Computed values

Compound	Symmetry	Method	Result	measured
PbCaSr₂O₄	Fmm2, No. 42	HSE06 hybrid DFT	calculated minimum vertical gap between the valence and conduction bands 3.35 eV	-
Ga₁₂Rb₂Se₁₃	Amm2, No. 38	HSE06 hybrid DFT	calculated minimum vertical gap between the valence and conduction bands 0.82 eV	-
PdAg₂I₆	C2/m, No. 12	HSE06 hybrid DFT	calculated minimum vertical gap between the valence and conduction bands 1.40 eV	-
ScZnNaTe₃	Cmcm, No. 63	HSE06 hybrid DFT	calculated minimum vertical gap between the valence and conduction bands 1.69 eV	-
B1 CsH	-	HSE06 hybrid DFT	calculated minimum vertical gap between the valence and conduction bands 3.21 eV	band gap = 4.4 eV (at zero pressure)
LiBS₂	I4̄2d, No. 122	HSE06 hybrid DFT	calculated minimum vertical gap between the valence and conduction bands 3.38 eV	-
BiTeO₃F	P2₁, No. 4	r²SCAN+D4	calculated minimum vertical gap between the valence and conduction bands 3.97 eV	-
Sr₂O₄H₂	C2/m, No. 12	HSE06 hybrid DFT	calculated minimum vertical gap between the valence and conduction bands 5.42 eV	-
FeTiTe	F-43m	r2SCAN meta-GGA	calculated minimum vertical gap between the valence and conduction bands 1.74 eV	-
NaSbSe₂	C2/c, No. 15	HSE06 hybrid DFT	calculated minimum vertical gap between the valence and conduction bands 0.90 eV	NaSbSe2 (Fm-3m): band gap = 1.3 eV (298 K, approximate)
ilmenite NaBiO3	R-3	HSE06 hybrid DFT	calculated minimum vertical gap between the valence and conduction bands 2.73 eV	-
GaHgAgTe₃	Cc, No. 9	HSE06+D3	calculated minimum vertical gap between the valence and conduction bands 0.75 eV; D_calc 6.88 g/cm³; energy above the convex hull of competing phases 11 meV/atom	-
Ba4GeTe2	Cc	HSE06 hybrid DFT	calculated minimum vertical gap between the valence and conduction bands 0.91 eV	-
YOI	P4/nmm, No. 129	r²SCAN+rVV10	calculated minimum vertical gap between the valence and conduction bands 4.17 eV	-
CsNbBr6	F-43m	r²SCAN+rVV10	calculated minimum vertical gap between the valence and conduction bands 1.63 eV	-
H₃O₅LiSe	Cc, No. 9	r2SCAN meta-GGA	calculated minimum vertical gap between the valence and conduction bands 4.89 eV	-